GaZrSbO6 (P4_2nm) / DFT (r2SCAN) / average ħω_LO 76 meV
iridium(III) bromide (C2/m) / r2SCAN+rVV10 / specific heat at constant volume at 298 K 0.220 J g⁻¹ K⁻¹
YAlTe3 (Ama2) / r2SCAN and r2SCAN+rVV10 / refractive index for light polarized along the a axis 2.698 / index of refraction for b-polarized light 2.316 / refractive index nc (E ∥ c) 2.708
matlockite (lead chlorofluoride), electrons / HSE06 with spin–orbit coupling / S at carrier concentration 1e+18 cm⁻³ and T = 300 K -408 μV/K / S at carrier concentration 1e+19 cm⁻³ and T = 300 K -217 μV/K / S at carrier concentration 1e+20 cm⁻³ and T = 300 K -72 μV/K / S at carrier concentration 1e+21 cm⁻³ and T = 300 K -64 μV/K
Y5Ru2 (C2/c) / DFT (r2SCAN) / plasma energy ħω_p 1.8 eV / rms electron speed at EF 0.21 ×10⁶ m/s / spin-summed density of states at the Fermi energy 0.75 per eV per atom / electron–phonon coupling constant λ 0.50 / λtr 0.49 / phonon energy at 50% of the integrated transport EPC strength λtr 11 meV
(H3O)LiSO4 (Pna21) / DFT (r2SCAN) / electronic dielectric constant 2.23 / ionic permittivity 3.84 / index of refraction 1.49 / optical birefringence 0.045 / electronic zero-frequency reflectivity R(0) 0.039 / electronic polarizability αe 6.87 Å³ per formula unit
ZnMnCr4Se8 (F-43m), temp. 600 K / DFT (r2SCAN) / median mean free path (MFP) of heat-conducting phonons 60 nm / median vg (heat carriers) 2.4 km s⁻¹ / median phonon lifetime (heat-carrying modes) 18 ps
CdIn2GeAs4 (I-42m) / r2SCAN+rVV10 / vib. free energy (50 K) 27 meV/atom / vib. free energy (100 K) 22 meV/atom / vib. free energy (200 K) -1 meV/atom / vib. free energy (298 K) -35 meV/atom / vib. free energy (600 K) -181 meV/atom / vib. free energy (1000 K) -436 meV/atom
In2AlCrO6 (R3) / r2SCAN+U (remark: without LO-TO splitting) / highest-frequency Γ mode without LO–TO splitting 682 cm⁻¹
Sr2CaPtO6 (P21/c) / DFT (r2SCAN) / average second-order on-site IFC of Sr atoms 86 N/m / average second-order on-site IFC of Ca atoms 165 N/m / average second-order on-site IFC of Pt atoms 763 N/m / average second-order on-site IFC of O atoms 168 N/m
NaBaBi (P-62m), at 600 K / r2SCAN+rVV10 / force from third-order IFCs as % of that from second-order IFCs at classical thermal displacements 29 / four-phonon scattering as a percentage of all scattering of heat-carrying phonons 19 / coherence contribution to lattice thermal conductivity in percent 9
zinc hexafluoroarsenate (P-1), temp. 300 K / r2SCAN+rVV10 / force from third-order IFCs as % of that from second-order IFCs at classical thermal displacements 15 / four-phonon scattering as a percentage of all scattering of heat-carrying phonons 19 / coherence contribution to lattice thermal conductivity in percent 17
SrVTeO6 (P312) / DFT (r2SCAN) / specific heat at constant volume at 298 K 0.462 J g⁻¹ K⁻¹
CaAl2Si6O16 (P1) / DFT (r2SCAN) / ν of the strongest IR band 940 cm⁻¹ / absolute infrared intensity of the most intense band 2770 km/mol / summed IR intensity ΣI_IR 18135 km/mol / highest polar longitudinal optical phonon frequency 1261 cm⁻¹
MnFe15 (Pm-3m) / DFT (r2SCAN) / one-dimensional r.m.s. amplitude of vibration of manganese atoms at 298 K 0.070 Å / one-dimensional r.m.s. amplitude of vibration of iron atoms at 298 K 0.066 Å
CuVO4 (Imma) / r2SCAN with spin–orbit coupling (remark: The undoped crystal's own electrons and holes change the coefficient by 10 μV/K or more up to 10¹⁹ per cm³ at 600 K and up to 10²⁰ at 900 K, and the second set's often at heavier doping and lower temperature too. Those values hang on the gap, and on giving electrons and holes the same relaxation time. r2SCAN usually makes a gap too narrow. HSE06 gives these bands a gap of 1.88 eV) / undoped a-axis Seebeck coefficient at 300 K 443 μV/K / undoped a-axis Seebeck coefficient at 600 K 196 μV/K / undoped a-axis Seebeck coefficient at 900 K 127 μV/K / intrinsic b-axis thermopower at 300 K 61 μV/K / intrinsic b-axis thermopower at 600 K 62 μV/K / intrinsic b-axis thermopower at 900 K 51 μV/K